compound; space group; theory; net magnetic moment μ [μB/atom]
AgFe2SnSe6; P-1; GGA-PBEsol; 0.00